Computed values

| formula | symmetry | system | functional | Seebeck coefficient (1e+18 cm⁻³ doping, 900 K) [uV/K] | Seebeck coefficient (1e+19 cm⁻³ doping, 900 K) [uV/K] | Seebeck coefficient (1e+20 cm⁻³ doping, 900 K) [uV/K] | Seebeck coefficient (1e+21 cm⁻³ doping, 900 K) [uV/K] |
|---|---|---|---|---|---|---|---|
| orthorhombic Sb2O2(SO4) | P2_12_12, #18 | holes | HSE06 + spin-orbit coupling | 787 | 589 | 390 | 189 |
| orthorhombic barium fluoride | - | conduction-band electrons | r2SCAN + spin-orbit coupling | -618 | -421 | -232 | -85 |
| double perovskite La2MgPtO6 | - | conduction-band electrons | HSE06 + spin-orbit coupling | -777 | -578 | -380 | -186 |
| ZrS2 | P63mc | holes | HSE06 + spin-orbit coupling | 708 | 510 | 314 | 138 |
| trigonal ordered Ba1.5Sr0.5SnO3 | P-3m1, #164 | conduction-band electrons | r2SCAN + spin-orbit coupling | -688 | -490 | -299 | -145 |
| monoclinic Ca3AlN3 | P2_1/c, #14 | holes | HSE06 + spin-orbit coupling | 837 | 638 | 440 | 242 |
| zincblende Ge0.5Si0.5 | F-43m, #216 | conduction-band electrons | HSE06 + spin-orbit coupling | -625 | -458 | -265 | -114 |
| rhombohedral CaBi2ZrO6 | R3, #146 | conduction-band electrons | r2SCAN + spin-orbit coupling | -716 | -518 | -321 | -135 |